Within r2SCAN+rVV10, Sn at the Sb position (Sn$_\text{Sb}$) (site 4 of 4) in Ga$_5$AlAs$_2$Sb$_4$ (space group Pmm2) (1/8 substitution) (remark: doubtful) is found to have a substitution energy E$_{sub}$ of 0.9 eV. Bi substituting for Sn in stannite Cu2HgSnSe4 (space group I-42m) (1 in 5) was studied in r2SCAN+SOC (remark: doubtful: it includes the strain energy of another functional's geometry), where its substitution energy E$_{sub}$ equals 1.1 eV. Within AM05, Nb substituting for Hf (site 1 of 3) in HfTaC2 (space group P3m1) (1 in 9) (remark: doubtful: it includes the strain energy of another functional's geometry) is found to have a substitution energy E$_{sub}$ of 0.7 eV. Within DFT-PBEsol, Zn at the Hg position (Zn$_\text{Hg}$) in AgCuHgSiSe$_4$ (space group I$\bar{4}$) (1/4 substitution) is found to have a substitution energy E$_{sub}$ of -0.6 eV. Pb substituting for Ba in Ba2TiSnO6 (space group Fm-3m) (1 in 8) was studied in DFT-PBEsol, where its substitution energy E$_{sub}$ equals 4.4 eV. In at the Sc position (In$_\text{Sc}$) (site 1 of 2) in YSc$_4$AlN$_6$ (space group Pmmm) (1/8 substitution) was studied in BEEF-vdW (remark: doubtful: it includes the strain energy of another functional's geometry), where its substitution energy E$_{sub}$ equals 4.5 eV. Within DFT-r2SCAN, Zn substituting for Al in BaMg5Al2 (space group Immm) (1 in 16) is found to have a substitution energy E$_{sub}$ of -0.1 eV. Within DFT-HSE06, Na at the Ta position (Na$_\text{Ta}$) in A15 Ta$_3$Sn (1/24 substitution) (remark: doubtful: it includes the strain energy of another functional's geometry) is found to have a substitution energy E$_{sub}$ of 2.5 eV. P at the O position (P$_\text{O}$) in Ba$_3$NiN$_2$O (space group P4/mmm) (1/4 substitution) was studied in r2SCAN+rVV10, where its substitution energy E$_{sub}$ equals 4.6 eV. Re at the Ge position (Re$_\text{Ge}$) in LiNbO3-type ZnGeO$_3$ (space group R3c) (1/8 substitution) was studied in r2SCAN+D3(BJ)-ATM, where its substitution energy E$_{sub}$ equals 1.4 eV. Ca at the Ba position (Ca$_\text{Ba}$) in BaCoSi$_2$ (space group Pmmn) (1/8 substitution) was studied in DFT-r2SCAN, where its substitution energy E$_{sub}$ equals 0.2 eV. Within DFT-r2SCAN, Hg at the Cu position (Hg$_\text{Cu}$) in Rb$_2$Cu$_2$TiS$_4$ (space group P4$_2$/mcm) (1/8 substitution) is found to have a substitution energy E$_{sub}$ of 2.1 eV. Within DFT-PBEsol, Cu at the Pd position (Cu$_\text{Pd}$) (site 1 of 3) in Sr$_2$Pd$_4$ZnP$_3$ (space group P$\bar{4}$m2) (1/16 substitution) is found to have a substitution energy E$_{sub}$ of 0.6 eV. Within r2SCAN+rVV10, Si at the Al position (Si$_\text{Al}$) (next to 9 Al and 3 Cu) in CoCuAl$_4$ (space group P3m1) (1/16 substitution) (remark: doubtful: it includes the strain energy of another functional's geometry) is found to have a substitution energy E$_{sub}$ of 0.5 eV. Within r2SCAN+D3(BJ)+SOC, Ga at the Al position (Ga$_\text{Al}$) in chalcopyrite AgAlTe$_2$ (1/8 substitution) (remark: doubtful: it includes the strain energy of another functional's geometry) is found to have a substitution energy E$_{sub}$ of 0.4 eV. Within DFT-PBEsol, Hf at the Zr position (Hf$_\text{Zr}$) in ScZrP$_2$ (space group R$\bar{3}$m) (1/7 substitution) is found to have a substitution energy E$_{sub}$ of 0.2 eV. Within WC, Sn at the In position (Sn$_\text{In}$) (site 3 of 3) in ordered In$_{0.875}$Ga$_{0.125}$As (space group I$\bar{4}$m2) (1/14 substitution) (remark: doubtful: it includes the strain energy of another functional's geometry) is found to have a substitution energy E$_{sub}$ of 0.7 eV. Zn at the Ni position (Zn$_\text{Ni}$) in Nb$_2$PtNi (space group P4/mmm) (1/8 substitution) was studied in DFT-HSE06, where its substitution energy E$_{sub}$ equals 0.1 eV. Within DFT-r2SCAN, Ge at the Ga position (Ge$_\text{Ga}$) in Ti$_6$Ga$_2$P (space group P$\bar{6}$2m) (1/6 substitution) is found to have a substitution energy E$_{sub}$ of -0.9 eV. Within SG4, In at the Ag position (In$_\text{Ag}$) (site 1 of 3) in SrMg$_2$Ag$_9$ (space group C2/m) (1/27 substitution) (remark: doubtful: it includes the strain energy of another functional's geometry) is found to have a substitution energy E$_{sub}$ of -0.2 eV. S substituting for Se in Y3Sb2Se (space group P-3m1) (1 in 4) was studied in r2SCAN+SOC (remark: doubtful: it includes the strain energy of another functional's geometry), where its substitution energy E$_{sub}$ equals -0.2 eV. Fe substituting for Zn in ZnTe (space group P6422) (1 in 12) was studied in r2SCAN+rVV10, where its substitution energy E$_{sub}$ equals 1.3 eV. Within DFT-r2SCAN, Mn at the Cu position (Mn$_\text{Cu}$) in Ag$_5$Cu (space group P$\bar{3}$m1) (1/4 substitution) (remark: doubtful) is found to have a substitution energy E$_{sub}$ of -0.3 eV. Within optB88-vdW, I at the Br position (I$_\text{Br}$) (site 1 of 2) in Ag$_2$SnGeBr$_6$ (space group R3) (1/18 substitution) (remark: doubtful: it includes the strain energy of another functional's geometry) is found to have a substitution energy E$_{sub}$ of 0.3 eV. I at the Te position (I$_\text{Te}$) (next to 3 Pd) in HfPdTe$_4$ (space group P$\bar{3}$m1) (1/16 substitution) was studied in DFT (LDA) (remark: doubtful: it includes the strain energy of another functional's geometry), where its substitution energy E$_{sub}$ equals -0.2 eV. Al at the B position (Al$_\text{B}$) in SrInB$_2$O$_6$ (space group R$\bar{3}$) (1/8 substitution) was studied in DFT-PBEsol, where its substitution energy E$_{sub}$ equals -0.2 eV. Te substituting for S (site 1 of 3) in BeLa3AlS7 (space group P63) (1 in 28) was studied in DFT-PBEsol, where its substitution energy E$_{sub}$ equals 1.7 eV. Within MACE-MPA-0 (machine-learned potential), Bi substituting for Sn in Au4In2SnSb (space group I4/mmm) (1 in 4) is found to have a substitution energy E$_{sub}$ of 0.2 eV. Ag at the Sn position (Ag$_\text{Sn}$) in α-PbO2-type SnO$_2$ (1/8 substitution) was studied in DFT-HSE06, where its substitution energy E$_{sub}$ equals 7.9 eV. Within PET-OMat-S (machine-learned potential), Cr at the Sn position (Cr$_\text{Sn}$) in Heusler MnCo$_2$Sn (1/8 substitution) is found to have a substitution energy E$_{sub}$ of 1.0 eV. Within PET-OMat-S (machine-learned potential), Mn at the Ta position (Mn$_\text{Ta}$) in L12 TaIr$_3$ (space group Pm$\bar{3}$m) (1/8 substitution) is found to have a substitution energy E$_{sub}$ of 2.2 eV. Cd at the Ga position (Cd$_\text{Ga}$) in BaZn$_3$Ga$_4$ (space group P4/mmm) (1/16 substitution) was studied in DFT-PBEsol, where its substitution energy E$_{sub}$ equals 0.4 eV.